Calculated properties

formula, symmetry, case, functional, remark, result
bulk AlSb (F-43m) in which Si substitutes for 6.25% of the Sb (N_Si = 1.1×10²¹ cm⁻³), -, "neutral dopants in a periodic supercell, lattice constants fixed at the undoped r2SCAN+rVV10 values, without SOC", TASK on r²SCAN geometries, not checked against measurements, no. of itinerant holes per dopant atom 1
clean α-Al2O3(0001) surface, -, "C atom (in C11H10Co2O5; bonded to H, C and 2 Co) of the adsorbed product of the step CCTBA → CO* + C11H10Co2O5* (CCTBA dissociates at its Co-C bond), coverage 0.73 × 10¹⁴ cm⁻²", HSE06 ΔSCF on r²SCAN+rVV10 geometries, "its lab check passed, but had no case like this; the product may have lower forms", "E_B(C 1s) (adsorbate-free surface E_vac = 0, calibrated to one experimental line) 289.07 eV"
amorphous In-Ga oxide (In:Ga = 1:1), -, "O atom (bonded to 2 In and 1 Ga; 3.52 Å from the defect) at an O vacancy (charge 0; the missing O was bonded to 2 In and 2 Ga; nearest metals In at 2.0 Å, Ga at 2.0 Å, Ga at 2.4 Å, In at 2.9 Å and In at 3.4 Å)", HSE06 on r²SCAN geometries, such values missed their lab check; a learned potential made the glass, NQCC C_Q for ¹⁷O 6.40 MHz
otherwise H-covered Si(001)-2×1, -, "band of the symmetric Ge-H stretch of GeH3 bonded to Ge (one mode per cell) at the reacting site after the step Ge2H6(g) → Ge2H5* + H* (at the two atoms of one dimer (bare Ge and bare Ge)), 2.4 nm² cell", DFT (PBEsol), not checked against measurements; the product may have lower forms, infrared band strength per cell for out-of-plane polarisation 4.8 km/mol
a-InGaZnO (In:Ga:Zn = 2:3:1), -, "Zn atom (bonded to 5 O; 2.44 Å from the defect) at interstitial H (charge -1; as a hydroxyl; nearest metals Zn at 2.3 Å, Zn at 2.4 Å, In at 2.6 Å, Ga at 2.6 Å and Ga at 2.7 Å)", LAK on r²SCAN geometries, "such values missed their lab check; a learned potential made the glass; metals trap two of the electrons, and in HSE06 such forms are almost never as stable as charge +1; includes a lasting rearrangement of the glass", ⁶⁷Zn quadrupole coupling constant (C_Q) 23.1 MHz
α-cristobalite SiO2(101) with 4.9 single silanols per nm², -, "reaction O-H* + Ge2H6 → O-GeH3* + GeH4 (first ligand exchange; GeH3 = germyl), 1.63 nm² cell", HSE06-D3(BJ)//r²SCAN+rVV10 with a CCSD(T) cluster correction, r2SCAN+rVV10 missed its lab check on barriers, activation energy from the adsorbed state 2.14 eV; energy of the activated complex with the isolated reactants taken as zero 1.73 eV; E(TS) − E(adsorbed products) 2.12 eV; effective barrier with desorption included (largest climb from any state to a later one along the reaction path) 2.14 eV
a single Cu adatom on Mo(211), -, -, r²SCAN+rVV10, the slab's magnetism may be an artefact, "nearest-neighbour distance to Mo at the saddle point for the most facile hop 2.49 Å; height h at the TS of the most favorable hop, above the top atom of the clean surface 1.28 Å; net Bader charge at the saddle point of the lowest-energy hopping path -0.28 e; magnitude of the adatom's Hirshfeld magnetic moment (spin only) at the easiest hop's transition state 0.01 μB"
polar orthorhombic (Pca21) HfO2 with Mg on 6.25% of the cation sites and compensating vacancies on 3.12% of the O sites, -, "(111) film at -2% biaxial strain, one quasi-random Hf30Mg2O62 cell, uniform polarization reversal with oxygen crossing the cation planes, through Pbcm", DFT (LDA), the same calculation in r2SCAN+rVV10 missed its lab check; real films switch at far lower fields, "E_c,int from the path's maximum slope, forward direction 26.2 MV/cm; intrinsic coercive field for backward switching, from the steepest slope of the energy path 18.1 MV/cm"
Ni2Al3, P-3m1, "free-standing 1 nm thick (11-20) film, 5 atomic layers, 300 K, current along [0001]", RPBE on rescaled r²SCAN geometries, not checked against measurements, G_ball/W 7.05 G₀/nm; ballistic conductance per unit area 0.537 ×10¹⁵ S/m²; (G_bal/A)/(G_bal/A)_bulk 1.20; conductivity relative to bulk at the same constant relaxation time 0.939
Al(CH3O) on Al-terminated D0₂₃-ZrAl3(110), -, -, optB88-vdW//rev-vdW-DF2, the same calculation in rev-vdW-DF2 missed its lab check, "ΔE_f [Al(s), CH4(g), H2O(g), H2(g) reference] -0.31 eV"
reaction Ru(cymene)(chd)* → Ru(cymene)* + chd* on Ru(10-15) precovered with 5.9 CO per nm², -, "1.69 nm² cell, chd: 1,3-cyclohexadiene, cymene: p-cymene", optB88-vdW//rev-vdW-DF2, "the same calculation in rev-vdW-DF2 missed its lab check on clean surfaces' barriers; an adsorbate's ring lies on the surface, and has nearly left its metal", barrier height from the adsorbed reactant to the transition state 0.59 eV
unsupported (101) thin film of I41/amd anatase TiO2 with a thickness of 6 metal-atom layers, -, "2x1 cell, bare film, Gd-doped at 2 Ti sites with 1 O vacancy, cell area 39 Å², dopants in the 2nd cation layer", PBEsol on r²SCAN+rVV10 geometries, not checked against measurements, solution energy (taking up bixbyite Gd2O3 and giving off rutile TiO2) 0.757 eV per Gd; doping-induced change in the vacuum level difference (dopant-side surface minus opposite surface) -0.47 eV
Si–O bond cleavage in Si(OH)3-OSi(OH)3 (a cluster model of SiO2) by H3PO4 in aqueous solution, -, "1 further explicit water, 1 mol/L etchant, associative path other than the lowest one found", PBE0-D3(BJ)/SMD//B3LYP-D4, this method missed its lab check, activation free energy at 25 °C (largest rise from the reactants or any earlier minimum) 82.7 kJ mol⁻¹
cubic BAs, -, Ca substituting for B, DD-RSH-CAM, this method missed its lab check, trap level E_t − E_v (1−/0) 0.75 eV; trap depth E_c − E_t (1−/0) 1.05 eV
amorphous InGaZnO4, -, "reaction In-O + HF → In-F + H-O of one molecule with one In-O bond, at one 2.26 Å bond picked as typical, with the attacked In bonded to 6 O, and the leaving O to 2 Zn and 2 In at angles of 90°, 99° and 132° to the bond", r²SCAN+rVV10, a learned potential made the glass, theoretical band gap E_g at Γ of the pristine host (no molecule present) 1.49 eV
"fluorinated MgO(111), with 13.1 F per nm²", -, "reaction Mg* + 2 F* → Mg vacancy + MgF2(g) at a top Mg atom (originally bonded to 3 O and 3 F), cell area 1.22 nm²", HSE06-D3(BJ)//r²SCAN+rVV10, not checked against measurements, energy required for desorption of the etch product 7.12 eV